Simulation summary

formula	system	theory	²⁷Al quadrupolar coupling constant [MHz]	net spin within the atom's Voronoi cell [electrons]
wurtzite AlN	Ge–vacancy defect pair (Ge_Al–V_Al), charge 0, spin 1, about C1 symmetry, nucleus: Al with 4 N at 1.87 to 1.89 Å, 1.87 Å from the atom with the most spin, the lower in isotropic coupling's size of 2 such	DD-PBE0 on HSE06 geometries	-2.98	0.001